Calculated properties

With optB88-vdW//rev-vdW-DF2, we obtain for H2 adsorbed on Ru(10-15) precovered with 2.4 Me-amd per nm² (1.69 nm² cell, Me-amd: N,N'-dimethylacetamidinate) (remark: the same calculation in rev-vdW-DF2 missed its lab check on clean surfaces; an adsorbed state may be short-lived; it may split as it lands; the clean surface's cell may differ in width) a change in E_ads with respect to the pristine surface (positive = less strongly bound) of 0.19 eV. With HSE06, we obtain for free-standing 2H-MoSe2 monolayer with Pb at the Se site (remark: such values missed their lab check) a (1+/0) defect level above the top of the valence band of 0.28 eV, a (1+/0) defect level below the bottom of the conduction band of 1.69 eV, an absolute (+1/0) transition level (vacuum level = 0) of -5.44 eV, a (0/1−) defect level above the top of the valence band of 1.43 eV, a (0/1−) defect level below the bottom of the conduction band of 0.55 eV and an absolute (0/-1) transition level (vacuum level = 0) of -4.29 eV. With ωB97M-V/SMD//B3LYP-D4, we obtain for the wet-etch step in which aqueous HCl breaks the Sn-O bond of Sn(OH)3-OIn(OH)2(H2O) (cluster model of an IGZO- or ITO-type oxide of In, Ga, Zn or Sn) (3 more waters included explicitly, 1 mol dm⁻³ etchant with its components already associated, metal first takes up the new ligand) (remark: this method missed its lab check; includes the metal's uptake of water; the metal may hold too few waters; forms with a further bridge, which can be much lower, were left out) a free energy of the second transition state (Sn–O bond breaking) relative to the isolated reactants at 25 °C of -100.7 kJ/mol and a ΔG(separated reactants → product complex) at 25 °C of -113.4 kJ/mol. Calculations on C on O's site near the interface of amorphous Al2O3 on amorphous InGaZnO4 (0.1 Å into the amorphous InGaZnO4 from interface 2) with HSE06 (remark: one site in one model; shallow levels aren't counted; includes a wider rearrangement of the stack; its depth differs with its charge) yield a charge state stable throughout the band gap of amorphous InGaZnO4 of 6 e. With harmonic transition-state theory on r2SCAN+rVV10//rev-vdW-DF2, we obtain for the reaction Si3H8* → SiH3SiHSiH3* + H* on Si-terminated IrSi(011) (axes b < a < c) precovered with 5.1 F per nm² (1.57 nm² cell) (remark: the same calculation in rev-vdW-DF2 missed its lab check on clean surfaces' barriers; a bond is so stretched that an adsorbate may be little more than its pieces; an adsorbed state may be short-lived; the saddle is mainly another motion than the bond's breaking) a log10 of the reverse rate coefficient in s⁻¹ per surface site at 300 °C, for unit coverages of the reacting species of -8.1. With collision-limit rate theory on r2SCAN-D4//ωB97X-D3(BJ), we obtain for the gas-phase reaction ZrHCl3 + H2 → ZrH2Cl2 + HCl (remark: the same calculation in ωB97M-V missed its lab check on rates; no saddle was found, and the real rate may be far lower) a base-10 logarithm of an upper limit to the limiting high-pressure rate constant k_∞ in cm³ molecule⁻¹ s⁻¹ at 100 °C of -37.4, a base-10 logarithm of an upper limit to the limiting high-pressure rate constant k_∞ in cm³ molecule⁻¹ s⁻¹ at 200 °C of -31.1, a base-10 logarithm of an upper limit to the limiting high-pressure rate constant k_∞ in cm³ molecule⁻¹ s⁻¹ at 300 °C of -27.0 and a base-10 logarithm of an upper limit to the limiting high-pressure rate constant k_∞ in cm³ molecule⁻¹ s⁻¹ at 400 °C of -24.1. With r2SCAN, we obtain for the W vacancy in C11b-WSi2(112) (Si termination) (outermost atoms shifted to the lowest-energy configuration found without enlarging the as-cut cell) (remark: not checked against measurements; its lowest form is Si vacancy plus W vacancy plus Si adatom; may depend on the cell's size; this form of the face wouldn't be stable in equilibrium; may not be converged with the cell's size) an effective formation energy, measured from the perfectly stoichiometric bulk crystal at 300 °C of 1.29 eV. With r2SCAN+rVV10, we obtain for the etch step *NH + HI(g) → I (on 1 Ga) + *NH-H (HI splitting its H-I bond) on GaN(10-10), with one F on each top Ga and one H on each top N (0.99 nm² cell) a change in zero-point energy from the adsorbed reactant to the transition state of -0.06 eV, a ΔZPE (separated reactants → TS) of -0.03 eV, a ΔZPE_ads (before reaction) of 0.03 eV and a ΔZPE_rxn (separated reactants → product) of 0.16 eV.